Simulation summary

When Sc2TeO6 in P321 is calculated with r2SCAN + SOC, the hole-band spin splitting is 0.00 meV and the CB spin splitting is 0.00 meV.
When C16H10N2O3 in P-1 is calculated with HSE06, the theoretical band gap is 4.0 eV.
When Pt2RhSb in P4/mmm is calculated with r2SCAN, the bulk modulus B is 216 GPa.
We ran r2SCAN+rVV10 on La3OsCl3 in P21/m and found that its ΔE_f is -1.8 eV per atom.
When Rb3Pm2ScTe6 in C2/m is calculated with r2SCAN+rVV10 shifted to the HSE06 gap, the long-wavelength index of refraction is 2.53, the high-frequency relative permittivity is 6.39, the refractive index at 589 nm is 2.92, the long-wavelength birefringence is 0.192, the 589 nm birefringence is 0.402 and the photon energy hν at the 1 per micron onset of direct absorption is 2.48 eV.
We ran r2SCAN on La2ScAl in P21/m and found that its hyperbolic spectral bandwidth Δ(ħω) is 0.00 eV and its average interband contribution to Im(ε) in the 800–2500 nm range is 43.
We ran r2SCAN shifted to the HSE06 gap on Li2PbBeO4 in I-4 and found that its long-wavelength index of refraction is 2.00, its high-frequency relative permittivity is 4.02, its refractive index at 589 nm is 2.10, its long-wavelength birefringence is 0.033, its 589 nm birefringence is 0.038 and its Abbe no. is 12.
When Ca5CdO6 in C2/m is calculated with r2SCAN, the cadmium electric field gradient (V_zz) is 0.24 ×10²¹ V/m² and the asymmetry parameter of the electric field gradient at Cd is 0.11.
We ran r2SCAN on NbAl in Cmmm and found that its theoretical band gap is 0.0 eV.
We ran r2SCAN+rVV10 on K3Ce2InS6 in C2/m and found that its average electron effective mass is 0.94 m_e.
When Pd6SnTeS in I4mm is calculated with r2SCAN, the ρλ product along the least favorable axis is 39.9 ×10⁻¹⁶ Ω m².
When hexagonal GeSe is calculated with r2SCAN+rVV10 shifted to the HSE06 gap, the theoretical blueshift of the absorption onset from the bandgap is 0.61 eV, the photon energy hν at the 10 per micron onset of direct absorption is 1.27 eV, the α at 589 nm (direct transitions only) is 31 per μm and the ideal solar cell efficiency η (thickness L = 0.5 μm, direct absorption) is 1.4 %.